crystal  symmetry  functional  largest lasting moment of a d shell in the paramagnet [μB]  largest instantaneous moment of a d shell [μB]  mass enhancement of the quasiparticles
Re₃Pt₁₂Ni  No. 123  PBEsol+DMFT  0.569  1.049  1.254
Ba₂AgNiSb₂  No. 187  PBEsol+DMFT  0.580  0.989  2.969